With DFT-LDA, we obtain for Nb3W3Al2 (space group Pmm2) an E_form of -0.15 eV per atom. Calculations on TaNbCo6 (space group P4/mmm) with SevenNet-l3i5 (machine-learned potential) yield an E_form of -0.22 eV per atom. Calculations on MoNbS2Se2 (space group P3m1) with DFT-LDA yield an E_form of -0.97 eV per atom. Calculations on MgLa2TiO6 (space group P4/mmm) with DFT (r2SCAN) yield an E_form of -3.53 eV per atom.